Calculated properties

Within transition-state theory on r²SCAN+rVV10, the reaction Si-H + NH3 → Si-NH2 + H2 of one molecule with one Si-H bond in hydrogenated a-Si containing 10 atomic percent hydrogen (represented by H₁₂Si₁₀₈) (one 1.5 Å Si–H bond picked for a low transition state, attacked Si bonded to H at 1.50 Å and Si at 2.32, 2.36 and 2.37 Å, leaving H bonded to 1 Si) (remark: not checked against measurements; a learned potential made the glass; some cells of the glass have a lower form; the highest of 2 saddles; no tunnelling or back reaction) is found to have a log10 of the rate in s⁻¹, normalized per bond, at the equilibrium gas loading for 1 bar and 400 °C of -0.2 and a log10 of the rate in s⁻¹, normalized per bond, at the equilibrium gas loading for 1 bar and 900 °C of 2.3. Hf at the coincidence interface of Cu(111) with Ta-terminated WC-type TaN(0001) (one solute atom per 0.66 nm², matched at 4:3 surface cells, rotated by 30°, TaN strained by -0.6% and -0.6%) was studied in RPBE (remark: not checked against measurements; an idealized interface, with no sites tried inside the TaN), where its segregation energy at the most stable site, relative to a substitutional site in bulk Cu (negative = favorable segregation) equals -0.27 eV. Within r²SCAN+rVV10, N_ad on free-standing ML MoSi₂N₄ (remark: not checked against measurements) is found to have a binding energy of the free neutral atom to the sheet (positive if bound) of 0.11 eV. Within HSE06 ΔSCF on r²SCAN+rVV10 geometries, a C atom (in C7H11HfN; bonded to 3 H and N; one of 2 alike) of the adsorbed product of the step O-H* + O-Hf(C5H5)(NMe2)2* → (O)2Hf(C5H5)(NMe2)* + HNMe2 (earlier: HfCp(NMe2)3 binds at O-H and loses NMe2 as HNMe2) on a-HfO₂ functionalized with OH at 6.7 groups/nm² (surface coverage 0.84 nm⁻²) (remark: not checked against measurements; one small patch, and a learned potential made the glass; the product may have lower forms) is found to have a C 1s core-level shift (CLS) from the C site with 3 H and one N as bonded neighbors in gas-phase Hf(C5H5)(NMe2)3 of -0.94 eV. SiC (polytype 4H, P63mc) with 3.8×10²⁰ cm⁻³ of Bi impurities at 0.781% occupancy of the C sublattice (periodic supercell, dopant charge state q = 0, h site next to 4 Si, undoped r2SCAN cell parameters, site point group 3m, SOC not included) was studied in LAK on r²SCAN geometries (remark: not checked against measurements; another form is close in energy, and other methods may prefer it; its carriers are neither clearly free nor bound), where its total magnetic moment per dopant equals 0.67 μB, its local magnetization on Bi equals 0.00 μB and its magnetic moment on the atoms neighboring Bi equals 0.07 μB. Within r²SCAN, a Zn atom (bonded to 4 O at 1.88 to 2.08 Å) in amorphous 1:4:1 indium-gallium-zinc oxide (quenched structure 6, no defects) (remark: such values missed their lab check; a learned potential made the glass) is found to have a QCC C_Q for Zn-67 of -25.9 MHz and a ηQ of 0.50. Within r²SCAN+rVV10, N₂H₄ on an otherwise clean Al(111) surface (non-dissociative adsorption, θ = 0.91 nm⁻²) (remark: this method missed its lab check) is found to have an adsorbate binding energy Eb (more negative = stronger binding) of -0.93 eV. a (001)-cut slab of θ-Al₂O₃ (C2/m) with 6 cationic layers and vacuum on both sides (1 oxygen atoms added as peroxide on each side per 34 Å² cell, 2×1 in-plane supercell, Miller indices from a 11.8×2.9×5.6 Å cell) was studied in r²SCAN on r²SCAN+rVV10 geometries (remark: not checked against measurements), where its adsorption energy per O atom as peroxide, relative to the bare film and O₂ (negative if favorable) equals -0.506 eV. The reaction Si-H* + SiCl4 → Si-SiCl3* + HCl (ligand exchange on a hydrogen-ended surface) on Si0.5Ge0.5(100)-(2×1), with one H on each dimer atom (1.22 nm² cell) was studied in r²SCAN+rVV10 (remark: not checked against measurements; one random arrangement of the alloy), where its energy of adsorption before reaction, with negative values for bound states equals -0.30 eV, its ΔE_rxn from the separated reactants to the separated products equals 0.45 eV, its ΔE_rxn from the separated reactants to the adsorbed products, prior to desorption equals 0.28 eV and its desorption energy E_des (gaseous product) equals 0.18 eV. Within r²SCAN+rVV10, a loss peak (mostly the O-H stretch of weakly hydrogen-bonded OH bonded to Si; the higher in wavenumber of 2 such) in the infrared difference spectrum (after less before, reacting groups only, field normal to the surface, 20 cm-1 line width) of the step O-HfI3* + NH3 → O-HfI2(NH2)* + HI (earlier: HfI4 binds at O-H and loses I as HI) on (101)-oriented alpha-cristobalite SiO₂ with 4.9 Q3 Si-OH surface sites per nm² (1.6 nm² surface cell) (remark: such values missed their lab check in r2SCAN+rVV10; the product may have lower forms) is found to have a harmonic vibrational frequency of 3782 cm^-1. Within PBEsol on HSE06 geometries, a H interstitial adjacent to a H interstitial in zircon-type ZrSiO₄ (charge +1, spin 1/2, about C1 symmetry, nucleus: O with 1 H at 0.99 Å, 1 Si at 1.69 Å and 2 Zr at 2.30 to 2.59 Å, 2.3 Å from the atom with the most spin) (remark: this charge is never the stable one) is found to have an isotropic ¹⁷O hyperfine constant A_iso of 3.13 MHz, an A_dip(¹⁷O) (A∥ = A_iso + 2A_dip) of -1.18 MHz, a ¹⁷O NQCC of -5.18 MHz and a net unpaired spin inside the atomic Voronoi polyhedron of 0.028 electrons. The reaction SiH2(g) + H* → SiH3* (insertion in a surface bond) at a surface N atom on H-covered GaN(0001̄) surface (θ(H) = 3/4, in-plane cell area 1.05 nm²) was studied in HSE06-D3(BJ)//r²SCAN+rVV10 (remark: not checked against measurements), where its activation barrier relative to the adsorbed state equals 3.14 eV and its activation energy of the reverse reaction equals 3.42 eV. Within r²SCAN ΔSCF on r²SCAN+rVV10 geometries, an N atom (in C4H13N2OZr; bonded to 2 C and Zr) of the adsorbed product of the step O-Zr(NMe2)3* + H2O → O-Zr(NMe2)2(OH)* + HNMe2 (earlier: Zr(NMe2)4 binds at O-H and loses NMe2 as HNMe2) on a-InGaZnO₄ functionalized with OH at 6.9 groups/nm² (surface coverage 0.86 nm⁻²) (remark: not checked against measurements; one small patch, and a learned potential made the glass; the surface is metastable, as it has a lower form; the product may have lower forms) is found to have a N 1s core-level shift relative to N bonded to 2 C and Zr in gas-phase Zr(NMe2)4 of -0.29 eV, a N 1s core-level shift excluding final-state screening (vs. N coordinated to 2 C and one Zr in Zr(NMe2)4 gas) of 0.46 eV and a final-state component of the N 1s XPS shift relative to N with 2 C and Zr neighbors in gaseous tetrakis(dimethylamido)zirconium of -0.75 eV. Within r²SCAN-D4//ωB97X-D3(BJ), the gas-phase ligand-exchange reaction RuH₃(O)F + SiH₄ → RuH₄(O) + SiH₃F (remark: not checked against measurements; a species has a lower, rearranged form) is found to have a ΔH_rxn at 298 K of -132.0 kJ/mol. the reaction CH3OH* → CH3O* + H* on Mo(110) precovered with 3.6 PF3 per nm² (1.12 nm² cell) was studied in rev-vdW-DF2, where its d(O–H) at the transition state for the bond being cleaved equals 1.21 Å, its TS imaginary mode frequency with a frozen slab (absolute value) equals 1224 cm^-1, its net Bader charge of the adsorbate at the transition state equals -0.31 e and its ZPE difference between transition state and initial state equals -0.21 eV. Ni interstitial in a-Zn₂SiO₄ (in the 0 charge state, mean over the most stable site of each cell) was studied in DD-PBE0 on r²SCAN geometries (remark: not checked against measurements; a learned potential made the glass; charge or spin leaves the guest in some cells; an electronic state is unsure), where its solution energy relative to a free Ni atom equals -1.81 eV. the gas-phase dissociative ionization e⁻ + CoCp(chd) → Co(chd) + Cp⁺ + 2 e⁻ (chd: 1,3-cyclohexadiene) was studied in ωB97M-V//ωB97X-D3(BJ) (remark: not checked against measurements; the double hybrid and the other functionals disagree; a ground state's spin is unsure), where its thermodynamic threshold (T = 0 K) equals 12.51 eV. Within rev-vdW-DF2, the reaction Rh(EtCp)(chd)* → Rh(cyclo[C(CHCH3)CHCHCHCH])(chd)* + H* on Rh(111) precovered with 5.7 NH per nm² (1.57 nm² cell, chd: 1,3-cyclohexadiene) (remark: the barrier may be too high, as the path starts above the reactants' lowest state) is found to have a d(C–H) at the transition state for the bond being cleaved of 1.46 Å, a TS imaginary mode frequency with a frozen slab (absolute value) of 895 cm^-1, a net Bader charge of the adsorbate at the transition state of -0.09 e and a ZPE difference between transition state and initial state of -0.25 eV. Within ωB97M-V/SMD//B3LYP-D4, the breaking of the Ga-As bond in a cluster model of GaAs, Ga(OH)₂(H₂O)-AsH₂, on reaction with HF in the aqueous phase (6 additional explicit water molecules, 1 M etchant, pathway in which the metal first binds the incoming group) (remark: this method missed its lab check; includes the metal's uptake of water; the metal may hold too few waters) is found to have an E_elec(RC) rel. to isolated reactants of -99.2 kJ/mol, an electronic energy of the first transition state (Ga-F bond formation) relative to the separated reactants of -73.2 kJ/mol, a ΔE_elec of Int1 (incoming non-aqua ligand coordinated to the metal, bond not yet cleaved) relative to infinitely separated reactants of -110.3 kJ/mol, a relative electronic energy of TS2 (2 H transfers, separated reactants as zero) of -23.6 kJ/mol, a relative electronic energy of intermediate 2 with the bond uncleaved and a new ligand other than water at the metal center (separated reactants = 0) of -76.3 kJ/mol and an electronic energy of the gallium–arsenic bond cleavage transition state (TS3) referenced to the infinitely separated reactants of -76.4 kJ/mol. Within HSE06 on r²SCAN geometries, a Ga atom (neighbours O at 1.79, 1.86 and 1.90 Å; H at 1.59 Å; nearest metal Zn at 3.00 Å; 1.59 Å from the defect) at an O vacancy holding one H (charge -1; as H on metal; the missing O was bonded to 1 Ga and 3 Zn; nearest metals Ga at 1.7 Å, Zn at 1.8 Å, Zn at 2.3 Å, Zn at 2.6 Å and Zn at 3.1 Å) in amorphous Ga-Zn-O with Ga:Zn = 1:5 (remark: such values missed their lab check; a learned potential made the glass; it may ionize in a larger cell; metals trap two of the electrons, and in HSE06 such forms are almost never as stable as charge +1) is found to have a ⁷¹Ga quadrupolar coupling constant C_Q of -20.6 MHz and a ηQ of 0.62. Within HSE06 ΔSCF on r²SCAN+rVV10 geometries, a surface Zn atom (bonded to 3 O, and to F of the adsorbate; level with the adsorbate-free surface's top heavy atom) beside reacted ClF3 (split into ClF2 (on O and Zn) and F (on Zn)) on clean wurtzite ZnO(101̄0) (surface coverage 0.75 nm⁻²) (remark: its lab check passed, but had no case like this; other products may be lower) is found to have a ΔBE(Zn 2p3/2) vs. the substrate peak of 0.18 eV. A random atom in amorphous In-Ga oxide (In:Ga = 2:1) (defect-free) was studied in HSE06 ΔSCF on r²SCAN geometries (remark: not checked against measurements; a learned potential made the glass), where its In 3d XPS binding-energy shift from the element's mean in the defect-free film (16-site average) equals -0.07 eV, its lowest of 16 site-resolved indium 3d binding-energy shifts, with the indium mean in the defect-free film taken as zero equals -0.42 eV, its In 3d BE shift vs. the defect-free film's In mean (highest of 16 sites) equals 0.59 eV, its 1σ spread of the In 3d core-level binding-energy shift over 16 sites equals 0.28 eV, its In 3d BE shift vs. the defect-free film's In mean (average of the 7 sites with 5 O as bonded neighbors) equals 0.13 eV and its In 3d BE shift vs. the defect-free film's In mean (average of the 9 sites with 6 O as bonded neighbors) equals -0.22 eV. Within ωB97M-V//r²SCAN+rVV10, SiH2(NEt2)2 adsorbed on Ge(100)-(2×1), with one Cl on each dimer atom (non-dissociative adsorption, θ = 0.39 nm⁻²) (remark: not checked against measurements) is found to have an adsorbate binding energy Eb (more negative = stronger binding) of -0.54 eV. Within r²SCAN, an O atom (bonded to 3 In and 1 Zn; 3.78 Å from the defect) at an O vacancy (charge 0; the missing O was bonded to 3 In and 1 Ga; nearest metals In at 1.9 Å, In at 2.1 Å, In at 2.3 Å, Ga at 2.9 Å and Zn at 3.3 Å) in amorphous In-Ga-Zn oxide (In:Ga:Zn = 3:1:2) (remark: not checked against measurements; a learned potential made the glass; with the core hole its sign may differ) is found to have an O 1s XPS binding energy shift (initial-state approximation) referenced to the mean of all O sites in the defect-free film of -0.44 eV and a change in the atom's initial-state O 1s binding energy on introducing the defect of -0.24 eV.